First-principles data

With a learned potential, which relaxed it where DFT didn't, we obtain for BiClFeO3Tl (space group P4/nmm) a volume of the structure optimised with an ML potential alone of 16.71 A^3/atom, a MLFF formation energy at the MLFF-optimized geometry of -1.264 eV atom⁻¹ and an energy above the convex hull after relaxation with a machine-learned potential alone of 87 meV atom⁻¹.